Computed values

rev-vdW-DF2 gives the reaction Ru(cymene)(tmm)* → Ru(cyclo[C(C(CH3)2)CHCHC(CH3)CHCH])(tmm)* + H* on Ru(0001) precovered with 5.0 H per nm² (1.59 nm² cell, cymene: p-cymene, tmm: trimethylenemethane) (remark: the search may have missed a lower arrangement of the layer) a C-H separation at the saddle point for the dissociating bond of 1.44 Å, a ν<sub>imag</sub> of the transition state (magnitude, slab frozen) of 762 cm⁻¹, a Bader charge on the adsorbate in the transition state (net) of -0.17 e and a zero-point energy contribution to the forward activation barrier of -0.14 eV.